DFT results

Crystal  Case  Theory  Remark  Result
clean ruthenium (0001) surface  reaction [C4H6O]H* + RuO4 → [C4H6O]ORuO2(OH)* at a full inhibitor layer of butanal (bound by butanal → C4H7O* + ½ H2; 3.8 per nm²), surface cell area 1.57 nm²  rev-vdW-DF2//r2SCAN+rVV10  not checked against measurements  reaction energy (from the separated reactants to the adsorbed products) -1.94 eV
decomposition of surface-bound Si2H6 to surface-bound SiH3SiH2 and H on Mo(110) with 4.5 coadsorbed N(CH3)2 per nm²  supercell area of 1.12 nm²  r2SCAN+rVV10//rev-vdW-DF2  not checked against measurements; it may split as it lands; the layer rearranges into a higher form than its reference, and a lower one may exist; an adsorbed state may be short-lived  reaction energy (each species adsorbed separately) -2.16 eV